MVS gives an Y substitutional on Hf in C₅HfNbTi₃ (I4mm) (1 in 5) a density of states within about 0.4 eV of the Fermi energy of 0.185 states/eV per atom.
r2SCAN predicts that a (100) slab of O₈SrV₃ (C2/m) (8.6 Å film) has a γ_surf of 1.12 J m⁻².
BLYP predicts that AuCu₂Pd₄Sn (Amm2) (remark: doubtful: it includes the strain energy of another functional's geometry) has an E_f of -0.15 eV/atom.
r2SCAN predicts that Ca2Co4Ga5Ge (P1) (far pair) has a shortest Ge–Ge distance of 4.092 Å.
r2SCAN gives BeMgTe₄Zn₂ (Pm) a mean atomic volume of 28.1 A^3/atom.
HISS gives AgCa₂In (Fm-3m) a density of states within about 0.2 eV of the Fermi energy of 0.489 states/eV per atom and an average electron speed at the Fermi level of 7.979 10⁵ m/s.
r2SCAN predicts that Se₅SnTe₅Zr₄ (P3m1) has a density of states within about 0.4 eV of the Fermi energy of 0.206 states/eV per atom.
mBEEF predicts that C₂Hf (Cmmm) has a density of states within about 0.4 eV of the Fermi energy of 0.164 states/eV per atom.